Simulation summary

At the DFT-r2SCAN level, Ta4BC (P2/m, monoclinic) shows a field gradient Vzz (B) of 0.07 ×10²¹ V/m², a field gradient's asymmetry (B) of 0.11, a quadrupole coupling size (B) of 0.064 MHz, a highest NQR line (B) of 0.032 MHz, a field gradient Vzz (C) of 0.09 ×10²¹ V/m² and a field gradient's asymmetry (C) of 0.31.